Simulation summary

| Formula | Case | experiment | Method | Calculated smallest direct gap [eV] |
|---|---|---|---|---|
| (001)-oriented tetragonal gamma-LiAlO₂ surface | 9.4 Å thick film | - | GGA-PBE | 3.870 |
| (001)-oriented pseudobrookite-type MgTi₂O₅ surface | 9.9 Å thick film | bulk MgTi2O5 (Cmcm): band gap = 3.6 eV (298 K) | GGA-PBE | 2.655 |